Simulation summary

K2RuMoO6 [No. 123] | r²SCAN | mean atomic volume 11.8 Å3/atom
MgHg2ZnO4 [No. 47] | r²SCAN | mean atomic volume 12.5 Å3/atom
SrMn2As2 [No. 164], -0.8% biaxial strain in the (0001) plane | GGA-PBE | mean atomic volume 22.2 Å3/atom
PbSn4S2Te3 [No. 107] | GGA-PBEsol | mean atomic volume 29.0 Å3/atom